DFT results

Within rev-vdW-DF2, SnIrSSe3 (Pm, no. 6) is found to have an E_form of -0.34 eV atom⁻¹.
Within r2SCAN, WSiC2 (R3m, no. 160) (+0.8% uniaxial strain along [1-100]) is found to have a lattice parameter c of 16.75 Å, a crystallographic density Dx of 8.382 g cm⁻³, an average nearest-neighbor distance of 1.932 Å, a shortest Si–neighbor distance in the first coordination shell of 1.872 Å, a longest Si–neighbour distance in the first coordination sphere of 1.958 Å and a mean lateral strain ε_lat of -0.197 %.
Within BLYP, TiPtSi (P-62m) is found to have a mean atomic volume of 15.9 Å³ per atom.
Within HSE06, CaSc2FeO6 (R-3, no. 148) is found to have a calculated band gap Eg of 2.98 eV.
Within mBJ, CS2 (carbon disulfide) (Cmce, no. 64) is found to have an optical absorption threshold at 10 per micron of 4.020 eV, a reflectivity R(λ = 589 nm) of 11.53 %, a refractive index at 589 nm of 2.028, a k at 589 nm of 0.000, a refractive index at 193 nm of 0.886 and a k at 193 nm of 0.000.
calcium ferrite-type CaAl2O4 (Pnma) (+1.5% biaxial strain in the (001) plane) was studied in HSE06, where its calculated band gap Eg equals 6.87 eV.
Within PBEsol, MnPd11 (Immm, no. 71) (+1.6% biaxial strain in the (001) plane) (remark: not the ground state) is found to have an electronic DOS in a window of about ±0.4 eV centered on the Fermi energy of 1.458 states/eV per atom, a spin polarization around the Fermi energy of 7.67 %, a highest spin moment of any atom of 3.903 Bohr magnetons, an elastic strain energy of 3.376 meV atom⁻¹ and an average in-plane stress (tensile positive) of 2.305 GPa.
La2GeBr2 (P-3m1, no. 164) (on the lattice of La2SiBr2) was studied in evGW0@r2SCAN, where its calculated smallest valence-to-conduction band gap at the same k-point equals 0.844 eV.
Within r2SCAN, ordered Ge0.5Si3.5C (Imm2, no. 44) (+2.25% shear strain between [010] and [001]) is found to have an electronic DOS in a window of about ±0.2 eV centered on the Fermi energy of 0.051 states/eV per atom, an elastic strain energy of 2.785 meV atom⁻¹ and a shear stress σs of 2.514 GPa.
LiAcFeH6 (P3m1, no. 156) was studied in r2SCAN (remark: doubtful), where its harmonic average of the effective mass of holes over crystal directions equals 7.098 m_e.
K2InBr4Cl (I4mm, no. 107) was studied in r2SCAN, where its mean atomic volume equals 35.9 Å³ per atom.
MoPd3Ni (C2/c, no. 15) was studied in EAM (force field), where its mean atomic volume equals 14.7 Å³ per atom.